Simulation summary

compound  space group  method  result
Cu₄O(PO₄)₂  Pnma, no. 62  r2SCAN+U  net magnetization 0.068 T
As₂Te  P3̄m1, no. 164  r2SCAN+rVV10  ε2^inter(0.5 eV) 40; ε2^inter(0.75 eV) 49; ε2^inter(1 eV) 55; ε2^inter(1.25 eV) 63; ε2^inter(1.5 eV) 58; ε2^inter(2 eV) 47
potassium hexafluoroosmate(V)  R3̄, no. 148  r²SCAN  nearest-neighbour bond length d(Os–F) 1.89 Å; nearest-neighbour bond length d(K–F) 2.85 Å
MgZr₂F₁₀  C2/c, no. 15  r²SCAN  average atomic basin volume of magnesium from Bader analysis 4.8 Å^3; average atomic basin volume of zirconium from Bader analysis 9.7 Å^3; average atomic basin volume of fluorine from Bader analysis 14.8 Å^3